- Mg2PbSnSe4 (Pmm2): PBEsol transverse speed of sound in a polycrystal 2.246 km/s, elastic Debye temperature 257.8 K
- ScTiAl4 (F-43m): MS1 density of states within about 0.2 eV of the Fermi level 0.466 states/eV per atom
- PbHgS2 (Amm2), on the lattice of PbSnS2: r²SCAN+rVV10 (remark: without LO-TO splitting) top optical phonon 216 cm⁻¹
- HgGeF6 (R-3): vdW-DF2 mean electron mass 0.53 electron masses